DFT results

Task: estimate the r2SCAN+SOC result for Zr8TeSe2S in No. 8 (superlattice period 1 + 1).
Answer: density of states within about 0.4 eV of the Fermi level 0.525 states/eV per atom

Task: estimate the LDA (VWN) result for WReTe4 in No. 187 (superlattice period 1 + 1).
Answer: density of states within about 0.4 eV of the Fermi level 0.561 states/eV per atom and largest spin moment on one atom 0.000 μB

Task: estimate the LDA result for NbTiWCo in P4mm.
Answer: density of states within about 0.4 eV of the Fermi level 0.923 states/eV per atom

Q: What does HSE give for Ni2MgSrSi2 in No. 164?
A: The density of states within about 0.4 eV of the Fermi level is 0.326 states/eV per atom.

Q: What does r²SCAN give for CrVB2 in No. 12 (superlattice period 2 + 2)?
A: The density of states within about 0.4 eV of the Fermi level is 0.533 states/eV per atom.

Q: What does HSE give for ordered Mg2.5Cd2.5Y in No. 47 (superlattice period 1 + 1)?
A: The density of states within about 0.4 eV of the Fermi level is 0.404 states/eV per atom.

Task: estimate the r2SCAN+SOC result for NbTaHf2Si2 in No. 28 (superlattice period 2 + 2).
Answer: density of states within about 0.4 eV of the Fermi level 0.503 states/eV per atom

Task: estimate the WC result for Ir5Ta in No. 12.
Answer: density of states within about 0.4 eV of the Fermi level 0.844 states/eV per atom

Q: What does HISS give for NiCsS2 in No. 166?
A: The density of states within about 0.4 eV of the Fermi level is 0.329 states/eV per atom, the spin polarisation near the Fermi level is 98.11 % and the largest spin moment on one atom is 1.418 μB.

Task: estimate the r²SCAN result for Zn2Sc4SeS in No. 38 (superlattice period 1 + 1).
Answer: density of states within about 0.4 eV of the Fermi level 0.597 states/eV per atom

Task: estimate the r²SCAN result for SnInPt2Ba2Ge4 in No. 99 (superlattice period 1 + 1).
Answer: density of states within about 0.4 eV of the Fermi level 0.347 states/eV per atom

Q: What does GGA-PBEsol give for orthorhombic chromium monoboride?
A: The density of states within about 0.4 eV of the Fermi level is 0.685 states/eV per atom.